Simulation summary

formula & symmetry & functional & mean Bader basin volume (Ta) [Å³] & mean Bader basin volume (Co) [Å³] \\
\hline
TaCo5 & Cmmm, No. 65 & r²SCAN & 12.7 & 11.4 \\